Formula  Functional  Remark  Thermodynamic threshold (T = 0 K) [eV]
dissociative electron attachment to gas-phase ClO producing O⁻ and Cl  ωB97M-V//ωB97X-D3(BJ)  not checked against measurements  1.31
Br-loss channel forming ZrBr2⁻ in DEA to gaseous ZrBr3  B2GP-PLYP-D3(BJ)//ωB97X-D3(BJ)  not checked against measurements; a ground state's spin is unsure  3.11
e + GeHCl2 → Cl + GeHCl+ + 2e (dissociative ionization, gas phase)  ωB97M-V//ωB97X-D3(BJ)  not checked against measurements  11.90
the gas-phase dissociative electron attachment e⁻ + Ti(NMe2)(OH) → Ti(NMe2) + OH⁻  r²SCAN-D4//ωB97X-D3(BJ)  not checked against measurements; a ground state's spin is unsure  3.59